DFT results

According to r2SCAN+D3(BJ), HfTa<sub>2</sub>Pt<sub>2</sub>S<sub>10</sub> in C2/m has a shortest bond length from Pt to its first coordination sphere of 2.372 Å and a maximum first-shell Pt–neighbour separation r<sub>max</sub> of 2.413 Å.

According to HSE12s, TaTi<sub>3</sub>Mo<sub>4</sub> in Pmmm has an average volume per atom of 15.8 Å³/atom.